Calculated properties

According to r²SCAN+rVV10, Hf2S5 (Pbcn) has a ΔH_f of -1.35 eV per atom.

At the r²SCANh level, CdAuS2 (P-1) shows a ΔH_f of -0.39 eV per atom.

According to DFT (r2SCAN), CaCdVO3Te (P21) has a ΔH_f of -2.24 eV per atom.

Experimentally, Cu2O (Pn-3m) has a formation enthalpy of -168.6 kJ/mol (cuprite, 298 K). According to r²SCAN+U+rVV10, cuprite Cu2O has a ΔH_f of -0.56 eV per atom.

According to DFT (r2SCAN), Be6SiC4 (P-4m2) has a ΔH_f of -0.19 eV per atom.

According to r²SCAN+rVV10, BaGa4C5 (P21/m) has a ΔH_f of -0.21 eV per atom.

At the DFT (r2SCAN) level, Ba3SrMg4F16 (Cm) shows a ΔH_f of -4.01 eV per atom.

Measurements on P4S5 (P21) find a formation enthalpy of -72.8 kcal/mol (298 K). At the r²SCAN+rVV10 level, P4S5 (P212121) shows a ΔH_f of -0.14 eV per atom.